Calculated properties

## one Ir adatom at the triangular-microfaceted B step of the Ru(0001) surface
PBEsol results
remark: the same calculation in r2SCAN+rVV10 missed its lab check on barriers
activation energy for adatom hopping on the upper terrace: 0.622 eV
energy barrier for hops parallel to the step, at its lower edge: 0.838 eV
energy barrier for an adatom at the upper step edge to hop down to the lower terrace: 0.475 eV
EES (hopping), descent saddle relative to terrace saddle: 0.068 eV
descent saddle-point energy for the exchange mechanism, relative to the upper-edge adsorption site: 0.586 eV
ES barrier for descent by exchange, E_saddle(step) − E_saddle(terrace): 0.179 eV

## lone copper adatom at a B step on Cu(111) whose edge has germanium in every second site
PBEsol results
remark: the same calculation in r2SCAN+rVV10 missed its lab check on barriers; the added element's arrangement is assumed
activation energy for adatom hopping on the upper terrace: 0.100 eV
energy barrier for hops parallel to the step, at its lower edge: 0.411 eV
energy barrier for an adatom at the upper step edge to hop down to the lower terrace: 0.431 eV
EES (hopping), descent saddle relative to terrace saddle: 0.544 eV
descent saddle-point energy for the exchange mechanism, relative to the upper-edge adsorption site: 0.057 eV
ES barrier for descent by exchange, E_saddle(step) − E_saddle(terrace): 0.170 eV

## a single Mo adatom at a close-packed step of Ir(100)
PBEsol results
remark: the same calculation in r2SCAN+rVV10 missed its lab check on barriers
activation energy for adatom hopping on the upper terrace: 1.374 eV
energy barrier for hops parallel to the step, at its lower edge: 1.175 eV
energy barrier for an adatom at the upper step edge to hop down to the lower terrace: 1.948 eV
EES (hopping), descent saddle relative to terrace saddle: 0.795 eV
descent saddle-point energy for the exchange mechanism, relative to the upper-edge adsorption site: 1.203 eV
ES barrier for descent by exchange, E_saddle(step) − E_saddle(terrace): 0.051 eV

## single Rh adatom at an A-type step on Rh(111) with Ge in every other edge site
PBEsol results
remark: the same calculation in r2SCAN+rVV10 missed its lab check on barriers; the adatom is metastable, as it's lower once it enters or rearranges the surface; the added element's arrangement is assumed
activation energy for adatom hopping on the upper terrace: 0.151 eV
energy barrier for hops parallel to the step, at its lower edge: 0.754 eV
energy barrier for an adatom at the upper step edge to hop down to the lower terrace: 0.768 eV
EES (hopping), descent saddle relative to terrace saddle: 0.358 eV
descent saddle-point energy for the exchange mechanism, relative to the upper-edge adsorption site: 0.068 eV
ES barrier for descent by exchange, E_saddle(step) − E_saddle(terrace): -0.343 eV